First-principles data

cubic ordered BaZr$_{0.5}$Ti$_{0.5}$O$_3$ (Fm$\bar{3}$m), wavelength: 589 by HSE06 with independent particles, at long wavelengths -> zero-frequency refractive index n(0) from HSE06 bands in the IPA 2.10, Δn(ω→0) (IPA on HSE06 bands) 0.000